First-principles data

r2SCAN ΔSCF on r2SCAN+rVV10 geometries predicts that a surface Co atom (bonded to 7 Si, and to Al of the adsorbate; 0.6 Å below the adsorbate-free surface's top heavy atom) beside reacted AlMe2(OiPr) (split into C4H10AlO (on Co and Si) and CH3 (on Si)) on pristine CoSi$_2$(111) terminated by a complete Si–Co–Si triple layer (coverage 0.91 × 10¹⁴ cm⁻²) (remark: its lab check passed, but had no case like this; other products may be lower) has a core-level Co 2p3/2 binding-energy shift (relative to the substrate's own line) of -0.02 eV, an initial-state part of the Co 2p3/2 shift (relative to the substrate's own line) of 0.05 eV and a final-state (screening) part of the Co 2p3/2 shift (relative to the substrate's own line) of -0.07 eV.